First-principles data

[RPBE//r²SCAN+rVV10] bare In0.5Ga0.5As(110), etch step *AsH + HF(g) → F (on 1 Ga) + *AsH-H (HF splitting its H-F bond; once the site has reacted with 1 HF), 1.46 nm² cell (remark: not checked against measurements; other bonds change too; the alloy is an ordered stand-in): energy of the same dissociation relative to the separated reactants, product in its lowest-energy structure found even if bonded otherwise than in the equation = -0.39 eV
[HSE06-D3(BJ)//r²SCAN+rVV10] bare GaAs(110), etch step *AsH + HF(g) → F (on 1 Ga) + *AsH-H (HF splitting its H-F bond; once the site has reacted with 1 HF), 1.35 nm² cell (remark: not checked against measurements; other bonds change too): energy of the same dissociation relative to the separated reactants, product in its lowest-energy structure found even if bonded otherwise than in the equation = 0.15 eV